First-principles data

YHf<sub>3</sub>N<sub>4</sub> [P6<sub>3</sub>/mmc] / r2SCAN, from the Fermi surface / average plasma frequency ω<sub>p</sub>: 5.28 eV
YThCo<sub>4</sub>B<sub>4</sub> [P4/mmm] / r2SCAN, from the Fermi surface / average plasma frequency ω<sub>p</sub>: 3.60 eV
NaCaPt<sub>4</sub> [F-43m] / r2SCAN, from the Fermi surface / average plasma frequency ω<sub>p</sub>: 4.41 eV
B2 LiMg [Pm-3m] / r2SCAN+rVV10, from the Fermi surface / average plasma frequency ω<sub>p</sub>: 7.28 eV
Sc<sub>2</sub>PdGe [P2<sub>1</sub>/m] / r2SCAN, from the Fermi surface / average plasma frequency ω<sub>p</sub>: 1.77 eV
TiV3C4 [I4/mmm] / r2SCAN, from the Fermi surface / average plasma frequency ω<sub>p</sub>: 5.09 eV
LaMgSi<sub>2</sub> [I4<sub>1</sub>/amd] / r2SCAN+rVV10, from the Fermi surface / average plasma frequency ω<sub>p</sub>: 3.06 eV
ScMnGe [P-62m] / r2SCAN+rVV10, from the Fermi surface / average plasma frequency ω<sub>p</sub>: 1.32 eV
Zr<sub>5</sub>Ge<sub>4</sub> [P4<sub>1</sub>2<sub>1</sub>2] / r2SCAN, from the Fermi surface / average plasma frequency ω<sub>p</sub>: 2.00 eV
Ba<sub>3</sub>ZnGa [Cmcm] / r2SCAN+rVV10, from the Fermi surface / average plasma frequency ω<sub>p</sub>: 2.80 eV
Th<sub>4</sub>Ni<sub>2</sub>C<sub>5</sub> [Pmmm] / r2SCAN, from the Fermi surface / average plasma frequency ω<sub>p</sub>: 3.28 eV
Sn<sub>5</sub>SbTe<sub>4</sub> [I4/mmm] / r2SCAN, from the Fermi surface / average plasma frequency ω<sub>p</sub>: 3.06 eV
CaIn5O8 [F-43m] / r2SCAN, from the Fermi surface / average plasma frequency ω<sub>p</sub>: 2.66 eV
LiY<sub>4</sub>Mg<sub>3</sub> [R-3m] / r2SCAN, from the Fermi surface / average plasma frequency ω<sub>p</sub>: 3.04 eV
LaY<sub>3</sub>Mn<sub>4</sub>Si<sub>4</sub> [P4mm] / r2SCAN+rVV10, from the Fermi surface / average plasma frequency ω<sub>p</sub>: 0.94 eV
Y<sub>5</sub>Hg<sub>2</sub>Te<sub>2</sub> [Cmce] / r2SCAN+rVV10, from the Fermi surface / average plasma frequency ω<sub>p</sub>: 1.14 eV
LiLa<sub>3</sub>Ti<sub>4</sub>O<sub>12</sub> [Cm] / r2SCAN+rVV10, from the Fermi surface / average plasma frequency ω<sub>p</sub>: 1.98 eV
AcPt<sub>3</sub> [P6<sub>3</sub>/mmc] / r2SCAN, from the Fermi surface / average plasma frequency ω<sub>p</sub>: 2.87 eV
SrAl<sub>2</sub>Ge<sub>2</sub> [P-3m1] / r2SCAN, from the Fermi surface / average plasma frequency ω<sub>p</sub>: 0.81 eV
LaNb<sub>2</sub>O<sub>6</sub> [C2/m] / r2SCAN, from the Fermi surface / average plasma frequency ω<sub>p</sub>: 2.19 eV
BaPb<sub>2</sub>Bi<sub>2</sub> [I4/mmm] / r2SCAN+rVV10, from the Fermi surface / average plasma frequency ω<sub>p</sub>: 4.11 eV
YCu6In6 [Immm] / r2SCAN, from the Fermi surface / average plasma frequency ω<sub>p</sub>: 5.19 eV
rock-salt scandium monoselenide / r2SCAN, from the Fermi surface / average plasma frequency ω<sub>p</sub>: 6.03 eV
Y<sub>3</sub>AlN [Pm-3m] / r2SCAN, from the Fermi surface / average plasma frequency ω<sub>p</sub>: 3.21 eV
La<sub>5</sub>Bi<sub>4</sub>Te [Immm] / r2SCAN+rVV10, from the Fermi surface / average plasma frequency ω<sub>p</sub>: 2.62 eV
Sr<sub>2</sub>Pd [Pnma] / r2SCAN+rVV10, from the Fermi surface / average plasma frequency ω<sub>p</sub>: 2.13 eV
Y<sub>2</sub>PdSe [Cmcm] / r2SCAN+rVV10, from the Fermi surface / average plasma frequency ω<sub>p</sub>: 3.05 eV
PaPt<sub>2</sub>Al [P6<sub>3</sub>/mmc] / r2SCAN, from the Fermi surface / average plasma frequency ω<sub>p</sub>: 3.55 eV
FeSi-type cobalt monosilicide / r2SCAN, from the Fermi surface / average plasma frequency ω<sub>p</sub>: 0.88 eV
SrCoSi [P4/nmm] / r2SCAN, from the Fermi surface / average plasma frequency ω<sub>p</sub>: 3.29 eV
Zr<sub>5</sub>Se<sub>4</sub> [I4/m] / r2SCAN, from the Fermi surface / average plasma frequency ω<sub>p</sub>: 2.43 eV
Zr<sub>5</sub>GeSb<sub>3</sub> [P6<sub>3</sub>/mcm] / r2SCAN, from the Fermi surface / average plasma frequency ω<sub>p</sub>: 2.74 eV